{"formula": "underdense amorphous InGaZnO4 of density 5.24 g/cm³", "case": "O atom (bonded to 1 In, 1 Ga and 1 Zn; 3.18 Å from the defect) at an O vacancy (charge 0; the missing O was bonded to 1 Ga and 2 Zn; nearest metals Ga at 1.4 Å, Zn at 1.6 Å, Zn at 2.4 Å, Zn at 3.2 Å and In at 3.5 Å)", "xc": "LAK on r²SCAN geometries", "remark": "such values missed their lab check; a learned potential made the glass", "electric quadrupole coupling constant C_Q of the O-17 nucleus [MHz]": 4.73}